Compound	Space group	Functional	Remark	Energy of mixing from W3MoS8 and W3MoO8 in the Imm2 structure [meV/atom]
W₃MoS₆O₂	#8	r2SCAN	doubtful: it includes the strain energy of another functional's geometry	56.20